DFT results

- CrCdInF6 (P312, no. 149): r2SCAN formation energy -2.58 eV atom⁻¹
- TiNbMoAl (P4mm): MACE-MPA-0 (machine-learned potential) formation energy -0.27 eV atom⁻¹
- In4AlP5 (R3m, no. 160): BLYP+D3(BJ) formation energy -0.31 eV atom⁻¹
- Cs4Au2PBi (Amm2, no. 38): PET-MAD-S 1.6 (machine-learned potential) formation energy -0.57 eV atom⁻¹
- Ba2HfS2Te2 (I4/mmm): PBEsol formation energy -1.77 eV atom⁻¹
- PdMnO2 (R-3m, no. 166): RPA@r²SCAN formation energy -1.34 eV atom⁻¹
- AgIn3 (P4/mmm, no. 123): PBEsol+D3(BJ) (remark: doubtful: it includes the strain energy of another functional's geometry) formation energy 0.01 eV atom⁻¹
- LiMgCuSn (F-43m, no. 216): PBEsol formation energy -0.25 eV atom⁻¹
- GaB3As2BiSb (Cm, no. 8): LDA (remark: doubtful: it includes the strain energy of another functional's geometry) formation energy 0.45 eV atom⁻¹
- In6P3SbAs2 (Cm, no. 8): HSE06 formation energy -0.29 eV atom⁻¹
- Sc3HfTi2P6 (C2/m, no. 12): PET-OMAD-S (machine-learned potential) formation energy -1.41 eV atom⁻¹
- NaLi3O2 (Pn-3m, no. 224): LDA formation energy -1.82 eV atom⁻¹